DFT results

Crystal & Space group & Method & Electronic density of states at the Fermi level N(EF) [per eV per atom] \\
\hline
TaNb₆Bi & Pm3̄ & DFT (r2SCAN) & 0.48 \\
LaRhIr2 & R-3m & DFT (r2SCAN) & 0.93 \\
YZn3Mn4O12 & Im-3 & r2SCAN+U & 0.10 \\
Nd2CoGe2 & C2/m & DFT (r2SCAN) & 0.49 \\
Sr2Cu3In & Fmmm & DFT (r2SCAN) & 0.58 \\
ZrCu₂Zn₉ & I4₁/amd & DFT (r2SCAN) & 0.17 \\
SrCaGa4 & Imm2 & DFT (r2SCAN) & 0.17 \\
La4YC10 & Fmmm & DFT (r2SCAN) & 0.33 \\
Cs3CaCe2S6 & C2/m & r2SCAN+rVV10 & 0.90 \\
Sr₂AgAuP₂ & P6̄m2 & DFT (r2SCAN) & 0.011 \\
Th₇Rh₃ & P6₃mc & DFT (r2SCAN) & 1.04 \\
FeNi₃Pd₆ & P2₁/m & DFT (r2SCAN) & 0.72 \\
Mg₄NiPt₁₅ & P4/mmm & DFT (r2SCAN) & 0.90 \\
La₂MnPt₃Si₄ & P4̄m2 & DFT (r2SCAN) & 0.38 \\
Sc₁₁Pd₄Au₉ & Cmmm & DFT (r2SCAN) & 0.61 \\
Ca3Y2Pt4 & P21/c & DFT (r2SCAN) & 0.44 \\
W₂Mn₃Fe & P6₃/mmc & DFT (r2SCAN) & 0.58 \\
K3CrNp3S8 & R-3m & r2SCAN+rVV10 & 0.18 \\
Zr4InSbN2 & P-6m2 & DFT (r2SCAN) & 0.52 \\
Ba₃ScHf₂O₉ & P3̄m1 & DFT (r2SCAN) & 0.37 \\
m-Ni₄B₃ & - & DFT (r2SCAN) & 0.39 \\
Ca₂Ta₂O₆F & Fd3̄m & DFT (r2SCAN) & 0.14 \\
PtCu3Au & C2/c & DFT (r2SCAN) & 0.30 \\
VPd₂Au₂ & I4/mmm & DFT (r2SCAN) & 0.71 \\
AgIrO₄ & P1̄ & DFT (r2SCAN) & 0.28 \\
AuGaGe & F4̄3m & DFT (r2SCAN) & 0.28 \\
MoFe₂Ge₃ & Pmc2₁ & DFT (r2SCAN) & 0.37 \\
Pd₅Pt₂ & C2/m & DFT (r2SCAN) & 1.41 \\
Mg₈PdCu₂ & C2/m & DFT (r2SCAN) & 0.33 \\
Ni₂Au & Fd3̄m & DFT (r2SCAN) & 0.81 \\
FeNi5Pd6 & P2/m & DFT (r2SCAN) & 0.97 \\
La₂Ir₃PtGa₄ & P4̄m2 & DFT (r2SCAN) & 0.50 \\